DFT results

Q: What does PBE give for Be15Nb6Mn8 (Fm-3m)?
A: The largest local magnetic moment (spin contribution) is 1.830 μB.